According to DFT-r2SCAN, Ra3Sc2S6 in I4/mmm has a r2SCAN gap without the coupling of 1.40 eV.

According to r²SCAN+U+rVV10, Cs2CaMnI6 in P-3m1 has a volume of 42 Å³ per atom.

At the DFT-r2SCAN level, rock-salt YSe in Fm-3m shows a colour CIELAB (L*) of 82, a colour CIELAB (a*) of 3, a colour CIELAB (b*) of 46 and a colour CIELAB (C*) of 46.

At the r²SCAN + spin-orbit coupling level, Tl2Ba2O5 in Pnma shows a valence spin splitting of 0.00 meV, a valence spin splitting coefficient α of 0.00 eV Å, a conduction spin splitting of 0.00 meV and a conduction spin splitting coefficient α of 0.00 eV Å.